DFT results

## rhombohedral B<sub>6</sub>NbW<sub>2</sub> [R-3m, no. 166]
HSE06 results
remark: doubtful: the cell and its end members may not have kept one structure
mixing enthalpy with respect to P6/mmm NbB<sub>2</sub> and P6/mmm WB<sub>2</sub>: -26.76 meV atom⁻¹